According to RPBE ΔSCF on r2SCAN+rVV10 geometries, a surface Rh atom (bonded to 9 Rh, and to Cl and Ga of the adsorbate; 0.1 Å above the adsorbate-free surface's top heavy atom) beside reacted GaCl3 (split into ClGa (on Rh) and 2 × Cl (on Rh)) on clean Rh(111) surface (at a coverage of 1.01/nm²) (remark: its lab check passed, but had no case like this; other products may be lower) has a binding energy of the Rh 3d5/2 photoemission line (zero at the Fermi level, calibrated using one measured line) of 306.87 eV and a XPS chemical shift of Rh 3d5/2 from the substrate component of -0.35 eV.